Formula, Symmetry, Case, Functional, Remark, Result
MgZnO2, Cm, -, DFT-PBEsol, -, formation enthalpy -2.10 eV atom⁻¹
In2PSb, #115, -, DFT-PBE, -, cell parameter a 5.538 Å; c-axis length 3.245 Å; density ρ 6.380 g/cm³; average nearest-neighbour interatomic distance 2.855 Å
La2Se2HI, #25, (100) plane strained biaxially by +2%, PET-OMat-S (machine-learned potential), -, mean atomic volume 29.9 Å³ per atom
NiCuZn2, #47, (010) plane strained biaxially by -2.4%, PET-OMat-S (machine-learned potential), -, mean atomic volume 12.3 Å³ per atom
Zn2NBr, #156, -, vdW-DF-cx, without LO-TO splitting, highest Γ-point phonon frequency 588 cm-1
Cd6Se5Te, #8, (010) plane strained biaxially by +1.5%, PBE0@PBE, -, calculated band gap 1.62 eV
In2GaAlO6, #146, (11-20) plane strained biaxially by +1%, HSE06@PBE, -, calculated Eg^dir 3.788 eV
Al2SbAs, #115, -, DFT-PBEsol, -, isotropic aggregate VS 2.901 km/s; θD from elastic constants 321.4 K